DFT results

According to DFT-r2SCAN, ordered Ga<sub>0.5</sub>Al<sub>0.5</sub>As in P3m1 has a ΔH<sub>f</sub> of -0.54 eV atom⁻¹.
At the DFT-r2SCAN level, InLi in Pm-3m (keeping the LiPb lattice) shows a stiffness matrix element C44 of 27.45 GPa and a Voigt-Reuss-Hill Poisson ratio ν<sub>VRH</sub> of 0.264.
According to DFT-PBE, W<sub>3</sub>Nb in Fm-3m has a stiffness matrix element C44 of 102.7 GPa, a Voigt-Reuss-Hill Poisson ratio ν<sub>VRH</sub> of 0.311, a longitudinal acoustic velocity (polycrystalline average) of 5.151 km/s, a speed of sound (shear waves, polycrystal) of 2.699 km/s and a Debye temperature from elastic constants of 352.5 K.
According to MACE-MPA-0 (machine-learned potential), ordered Ta<sub>1.5</sub>Nb<sub>0.5</sub>TiC<sub>3</sub> in C2 (under 20 GPa) has a cell volume per atom of 10.3 Å³/atom.
At the PET-OMat-S (machine-learned potential) level, Pd<sub>2</sub>FeMn in I-4m2 (remark: not the ground state; without LO-TO splitting) shows an ω<sub>max</sub>(Γ) of 229 cm⁻¹.
At the DFT-PBE level, AgNaClBr in R3m ((0001) in-plane biaxial strain of +1%) shows a min. optical phonon freq. at Γ (imag. as negative) of 54.26 cm⁻¹ and a relative permittivity ε<sub>r</sub> (electronic contribution, averaged over directions) of 3.630.
According to DFT (LDA), RuScP in P-62m ((0001) in-plane biaxial strain of -2%) has a density of states within about 0.2 eV of the Fermi energy of 0.339 states/eV per atom.
According to DFT-PBEsol, ordered Cd<sub>0.5</sub>Zn<sub>0.5</sub>Se<sub>0.5</sub>Te<sub>0.5</sub> in P3m1 (+1.6% strain applied along the [11-20] axis) has a strain averaged over the two transverse directions of -0.517 %.
At the DFT-r2SCAN level, fluorite-type CoSi<sub>2</sub> in Fm-3m shows a density of states within about 0.2 eV of the Fermi energy of 0.312 states/eV per atom and a mean Fermi speed of 8.175 10⁵ m/s.
According to DFT-r2SCAN, CrNaO<sub>2</sub> in C2/m has a calculated energy band gap of 2.62 eV.
According to DFT-PBE, IrCo<sub>2</sub>PdGe<sub>2</sub> in P-6m2 has a crystallographic density D<sub>x</sub> of 11.35 g/cc, a nearest-neighbor distance averaged over all atoms of 2.508 Å, a unit cell dimension a of 4.242 Å, a cell length c of 5.275 Å and an average Ir-site bond length (11 nearest neighbors) of 2.667 Å.
At the PET-MAD-S 1.6 (machine-learned potential) level, ordered Ta<sub>0.5</sub>Nb<sub>0.5</sub>Sb in Imm2 shows a cell volume per atom of 21.4 Å³/atom.
According to DFT-PBE, a free-standing 2D crystal of BN (remark: without LO-TO splitting) has an ω<sub>max</sub>(Γ) of 1345 cm⁻¹.
According to DFT-PBEsol, HfGeO4 in R-3m (on the lattice of HfZrO4) has a calculated energy band gap of 0.92 eV.
According to DFT-PBEsol, In<sub>3</sub>P<sub>2</sub>Sb in I-4m2 (under 1.5 GPa) has a volumetric strain of -2.484 %.
According to HSE06+D3(BJ)-ATM, In<sub>2</sub>Ba<sub>3</sub>O<sub>5</sub>F<sub>2</sub> in I4/mmm has a calculated direct gap E<sub>g</sub>,dir of 4.427 eV.